First-principles data

* Cd12Hg2GdLiS16 in I-42m, no. 121, temperature: 300: self-consistent phonons (a learned potential corrected by r²SCAN+rVV10, on DFT's structure as the potential relaxed it when warm) static ω_min in the supercell (SCPH, r2SCAN-corrected ML potential, T = 300 K) 20 cm-1, SCPH static frequency of the lowest cell-doubling phonon at 300 K with an r2SCAN-corrected MLIP 20 cm-1, static SCPH frequency of the lowest zone-center optical mode at 300 K using an r2SCAN-corrected MLIP 29 cm-1, SCPH anharmonicity parameter σ at T = 300 K with quantum nuclear motion, using an interatomic potential corrected to the r2SCAN level 0.28, V(300 K) from SCPH with an ML potential corrected to r²SCAN 25.21 Å³ per atom, SCPH phonon free energy at 300 K using a machine-learned potential corrected to r2SCAN -31.0 meV per atom